DFT results

formula; space group; case; functional; remark; result
Zr2BN; Cmcm; (001) surface, 8.0 Å film; DFT-r2SCAN; -; density of states within about 0.2 eV of the Fermi level 0.555 states/eV per atom
tetragonal Ti₃Ni₂; No. 123; (110) surface, 6.3 Å thick film; DFT-r2SCAN; doubtful; density of states within about 0.2 eV of the Fermi level 1.208 states/eV per atom
tetragonal Hf₃RhCu₂; No. 123; (101) surface, 9.2 Å thick film; DFT-r2SCAN; -; density of states within about 0.2 eV of the Fermi level 0.968 states/eV per atom
tetragonal Zr₄CrZn₃; No. 123; (110) surface, 9.3 Å thick film; DFT-HSE06; -; "density of states within about 0.2 eV of the Fermi level 0.426 states/eV per atom; spin polarisation near the Fermi level -24.08 %; largest spin moment on one atom 3.490 μB"
MgNi₅; -; (010)-oriented film, ≈11-Å-thick layer; DFT (LDA); -; "density of states within about 0.2 eV of the Fermi level 1.505 states/eV per atom; spin polarisation near the Fermi level -62.61 %; largest spin moment on one atom 0.478 μB"
monoclinic Sr₄Ca₃Zn₂; No. 12; -; DFT-r2SCAN; -; density of states within about 0.2 eV of the Fermi level 1.102 states/eV per atom
hexagonal iridium; No. 194; (0001) surface, 11.1 Å thick film; DFT-r2SCAN; -; density of states within about 0.2 eV of the Fermi level 1.164 states/eV per atom
rhombohedral Ti₃Nb₂Al₂; No. 166; (101̄1) surface, 7.6 Å thick film; DFT-HSE06; -; density of states within about 0.2 eV of the Fermi level 0.838 states/eV per atom
tetragonal LaPtInGa₂; No. 129; -; OFR2; -; density of states within about 0.2 eV of the Fermi level 0.435 states/eV per atom
hexagonal Sc₃Pt₃CuGe₂; No. 189; -; vdW-DF2; -; density of states within about 0.2 eV of the Fermi level 0.535 states/eV per atom
Sr2Pd3; Cmce; -; DFT-PBEsol; -; "density of states within about 0.2 eV of the Fermi level 0.280 states/eV per atom; shear modulus (Hill average) 26.43 GPa; Young's modulus (Hill average) 70.32 GPa; Poisson's ratio (Hill average) 0.330; longitudinal speed of sound in a polycrystal 3.796 km/s; transverse speed of sound in a polycrystal 1.911 km/s"
YScSb2; -; (001) film, about 8 Å thick ({110} on the underlying cubic axes), with Bi for the outermost Sb; PBEsol+SOC; -; density of states within about 0.2 eV of the Fermi level 0.434 states/eV per atom
cubic Ca₃Cu₄Ga₄; No. 217; (001) surface, 11.1 Å thick film; DFT (LDA); -; density of states within about 0.2 eV of the Fermi level 0.663 states/eV per atom
tetragonal LaPd₄Sn₂; No. 136; (100) surface, 12.0 Å thick film; WC; -; density of states within about 0.2 eV of the Fermi level 0.530 states/eV per atom
tetragonal Mn₂FeB₂; No. 127; -; BEEF-vdW; -; "density of states within about 0.2 eV of the Fermi level 0.720 states/eV per atom; spin polarisation near the Fermi level 24.39 %; largest spin moment on one atom 1.754 μB"
tetragonal Co₂AlSi; No. 123; -; DFT-r2SCAN; -; "density of states within about 0.2 eV of the Fermi level 0.409 states/eV per atom; mean Fermi velocity 4.073 10⁵ m/s; shear modulus (Hill average) 117.3 GPa; Young's modulus (Hill average) 298.1 GPa; elastic constant C11 404.6 GPa; elastic constant C12 100.7 GPa"